Computed values

Ag substituting for Ir at the Σ3 (112)[1-10] symmetric tilt grain boundary in IrAl with the CsCl structure, one solute atom per 0.88 nm²; RPBE (remark: not checked against measurements); solute segregation energy to the energetically preferred site from a substitutional site in bulk IrAl (negative if bound): -0.64 eV